Calculated properties

When strontium manganese thallium oxide (Sr₄Mn₂TlO₉) in Fmm2, no. 42 is calculated with PBE+U, the average volume per atom is 14 Å^3/atom.

We ran r2SCAN on Sr₂OCl₂ in Cmmm, no. 65 (under 3 GPa pressure) and found that its average volume per atom is 23 Å^3/atom.

We ran PBE on cesium lithium sulfide (CsLiS) in P6₃/mmc, no. 194 and found that its average volume per atom is 28 Å^3/atom.

When ordered W₀.₂₅Mo₀.₇₅Te₂ in Imm2, no. 44 (-2.4% biaxial strain parallel to (010)) is calculated with rVV10, the average volume per atom is 26 Å^3/atom.